With r²SCAN+rVV10, we obtain for MgIBr (space group P-3m1) an exfoliation energy per unit area of 11.4 meV/Å².